Calculated properties

* orthorhombic Cs2S2TeTi (Cmcm, #63): an optimally tuned hybrid with spin-orbit coupling theoretical band gap 2.41 eV
* monoclinic Cs2F4GaH2N (P21, #4): HSE theoretical band gap 4.95 eV
* In2Ga4O9 (P-3c1): r²SCAN theoretical band gap 2.65 eV
* orthorhombic As3B4Sb (Pmn21, #31): HSE theoretical band gap 1.54 eV
* MgSiF6 (R-3): HSE theoretical band gap 10.45 eV
* rhombohedral In11O26Rb12Sc3 (R3, #146): DD-r²SCANH with spin-orbit coupling theoretical band gap 3.81 eV
* monoclinic O5SiSnSr (C2/c, #15): HSE theoretical band gap 5.09 eV
* Li2O (Pnma): TASK theoretical band gap 8.33 eV [lab value: Li2O (Fm-3m): band gap = 8.0 eV (single crystal)]
* monoclinic Ge4Li10O20SiSr5 (C2, #5): HSE theoretical band gap 5.89 eV
* tetragonal Ba4O7 (I4/mmm, #139): DD-RSH-CAM with spin-orbit coupling theoretical band gap 4.63 eV
* monoclinic F16Ge3MoO2Te3 (C2, #5): r²SCAN+D4 theoretical band gap 2.23 eV
* tetragonal Si2Y2Zr (P4/mbm, #127): r²SCAN theoretical band gap 0.00 eV
* tetragonal CaO2Sr (I-42d, #122): HSE theoretical band gap 4.10 eV
* monoclinic Ge48NiTi47 (Pm, #6): r²SCAN theoretical band gap 0.00 eV
* Li7Mg8Zn18Ga7O40 (P1): HSE theoretical band gap 3.34 eV
* LiLa3Ta2O8F4 (I41/a): HSE theoretical band gap 6.57 eV
* hexagonal O8W3Zr (P63mc, #186): HSE theoretical band gap 2.00 eV
* monoclinic O4ScY (Cm, #8): HSE theoretical band gap 5.47 eV
* cubic Cs4Se4Sn (P-43m, #215): HSE theoretical band gap 2.72 eV
* Dy3CdO2(BH4)2Br4F (P3): HSE (remark: 4f levels left out) theoretical band gap 5.06 eV
* tetragonal CaCo2Si2 (P4/nmm, #129): r²SCAN theoretical band gap 0.00 eV
* tetragonal AgBa8F8Na7Te8 (P-42m, #111): r²SCAN+rVV10 theoretical band gap 2.90 eV
* tetragonal Be3Se4Zn (I-42m, #121): DD-r²SCANH with spin-orbit coupling theoretical band gap 3.91 eV
* tetragonal BrF5Sc2 (P4/mmm, #123): DD-RSH-CAM with spin-orbit coupling theoretical band gap 7.84 eV
* La2O3 (Pbcn): HSE theoretical band gap 5.39 eV [lab value: La2O3 (P-3m1): band gap = 5.5 eV]
* trigonal Ti2W (P-3m1, #164), non-spin-polarized: r²SCAN theoretical band gap 0.00 eV
* orthorhombic CaSiSr (Pnma, #62): an optimally tuned hybrid with spin-orbit coupling theoretical band gap 0.81 eV
* tetragonal O4TcTi (P-421m, #113): r²SCAN theoretical band gap 0.91 eV
* monoclinic Ba3Ge2Si2Te (Cm, #8): DD-r²SCANH with spin-orbit coupling theoretical band gap 1.54 eV
* rhombohedral BaCdO14Ta3Tl3 (R-3m, #166): r²SCAN+rVV10 theoretical band gap 1.36 eV
* tetragonal CNaY (I4/mmm, #139): r²SCAN theoretical band gap 0.14 eV
* monoclinic CaCdO5Te (C2, #5): HSE theoretical band gap 3.12 eV